| formula | symmetry | system | method | remark | result |
|---|---|---|---|---|---|
| Al3 Cr4 | I4/mmm | +1.6% (001) biaxial strain, out-of-plane dimension fixed | PBEsol+DMFT | - | largest long-lived d-shell local moment in the paramagnetic state 0.485 μB; largest instantaneous d-shell magnetic moment 2.085 μB; quasiparticle mass enhancement 1.458 |
| Al5 Au1 Ni2 | P2 | - | PBEsol+DMFT | - | largest long-lived d-shell local moment in the paramagnetic state 0.042 μB; largest instantaneous d-shell magnetic moment 0.964 μB; quasiparticle mass enhancement 1.102 |
| PbLaFeSnO6 | Pc | - | PBEsol+DMFT | not the ground state | largest long-lived d-shell local moment in the paramagnetic state 4.701 μB; largest instantaneous d-shell magnetic moment 4.729 μB |
| Hf1 In5 Rh1 | P4/mmm | under 2 GPa | PBEsol+DMFT | - | largest long-lived d-shell local moment in the paramagnetic state 0.032 μB; largest instantaneous d-shell magnetic moment 1.109 μB; quasiparticle mass enhancement 1.018 |
| HNiSe2 | Pmn21 | on the lattice of HNiS2 | PBEsol+DMFT | - | largest long-lived d-shell local moment in the paramagnetic state 0.066 μB; largest instantaneous d-shell magnetic moment 0.997 μB; quasiparticle mass enhancement 1.127 |
| Fe1 Mn1 Ni3 | Cmcm | under 5 GPa | PBEsol+DMFT | - | largest long-lived d-shell local moment in the paramagnetic state 3.453 μB; largest instantaneous d-shell magnetic moment 3.629 μB |
| Ir1 Mo1 Nb2 O8 | Imm2 | - | PBEsol+DMFT | - | largest long-lived d-shell local moment in the paramagnetic state 0.895 μB; largest instantaneous d-shell magnetic moment 1.715 μB |
| Nb1 O8 Ta2 Ti1 | C222 | - | PBEsol+DMFT | - | largest long-lived d-shell local moment in the paramagnetic state 0.369 μB; largest instantaneous d-shell magnetic moment 1.522 μB; quasiparticle mass enhancement 1.213 |
| Co1 In2 S4 | I4̄ | - | PBEsol+DMFT | - | largest long-lived d-shell local moment in the paramagnetic state 2.705 μB; largest instantaneous d-shell magnetic moment 2.772 μB |
| Ni9 Sc1 Y2 | R3̄m | under 1.5 GPa | PBEsol+DMFT | - | largest long-lived d-shell local moment in the paramagnetic state 0.124 μB; largest instantaneous d-shell magnetic moment 1.016 μB; quasiparticle mass enhancement 1.528 |
| Co1 Cu3 Pt2 | Pmmm | +1.5% biaxial strain parallel to (001) | PBEsol+DMFT | - | largest long-lived d-shell local moment in the paramagnetic state 1.435 μB; largest instantaneous d-shell magnetic moment 1.833 μB; quasiparticle mass enhancement 2.569 |
| Co7 Sn1 | Fm3̄m | [110] axis strained uniaxially by +1.6% | PBEsol+DMFT | - | largest long-lived d-shell local moment in the paramagnetic state 0.926 μB; largest instantaneous d-shell magnetic moment 1.698 μB; quasiparticle mass enhancement 2.130 |